First-principles data

cubic Sc2O3 (space group Ia-3), interstitial Co by r²SCAN with HSE06 band edges (remark: a lower state may be missing; less sure for a partly filled d or f shell; a charge may not be stable; the host's gap may be too narrow) => (−/2−) CTL above the VBM 5.44 eV, (−/2−) CTL below the CBM 0.25 eV, (2−/3−) CTL above the VBM 5.62 eV, (2−/3−) CTL below the CBM 0.08 eV
wurtzite AlN (space group P6₃mc, #186), zirconium at the aluminum position neighboring interstitial nitrogen, most stable geometry for each charge state by HSE06 (remark: not checked against measurements) => (+/0) CTL above the VBM 1.86 eV, pressure coefficient of the energy separation from the VBM up to the (+1/0) level -5 meV/GPa, pressure coefficient of the (+1/0) transition level relative to the conduction band, as depth below the CBM 48 meV/GPa
beta-Ga₂O₃ (space group C2/m, #12), sulfur at the oxygen position neighboring an oxygen vacancy, O sites with 3 Ga ligands, mean bond length 1.91 Å, and 3 Ga ligands, mean bond length 1.91 Å, net spin moment 1 μB when the charge is +1 and 0 μB when it is 0, metastable geometry at charge 0 by HSE06 (remark: one charge is never the lowest (negative U)) => (+/0) CTL above the VBM 2.96 eV, donor ionization energy (+/0) 1.25 eV
Si2CN4 (space group Aea2), Ru on Si's site by r²SCAN with HSE06 band edges (remark: less sure for a partly filled d or f shell; the host's gap may be too narrow) => (+/0) CTL above the VBM 1.53 eV, donor ionization energy (+/0) 4.25 eV, acceptor ionization energy (0/−) 2.93 eV, (0/−) CTL below the CBM 2.84 eV